Computed values

| Formula | System | Functional | Result |
|---|---|---|---|
| [Co(SO4)(OH)(H2O)4]⁰(aq) | octahedral, singlet, ligand bound by 1 sulfuryl O; ligand, in any protonation state: sulfate | ωB97M-V/SMD//B3LYP-D4 with no outer waters | E_HOMO -10.261 eV; orbital energy of the possibly diffuse LUMO -0.347 eV; continuum solvation free energy ΔG_solv -232.1 kJ/mol; dipole magnitude 18.79 D |
| [Sn(CH2N5)(CH3N5)(OH)]⁰(aq) | distorted trigonal pyramidal, singlet, ligand bound by 2 ring N, protonated at ring N; ligand, in any protonation state: 5-aminotetrazolate | ωB97M-V/SMD//B3LYP-D4 with no outer waters | E_HOMO -8.755 eV; orbital energy of the possibly diffuse LUMO 0.660 eV; continuum solvation free energy ΔG_solv -152.5 kJ/mol; dipole magnitude 18.86 D |
| [MoO3(C6H5O)(OH)]2− in water | distorted trigonal bipyramidal, singlet, ligand bound by 1 phenolic O; ligand, in any protonation state: phenolate | ωB97M-V/SMD//B3LYP-D4 with no outer waters | E_HOMO -7.721 eV; orbital energy of the possibly diffuse LUMO 1.029 eV; continuum solvation free energy ΔG_solv -812.8 kJ/mol; electric dipole moment with respect to the center of mass 11.22 D |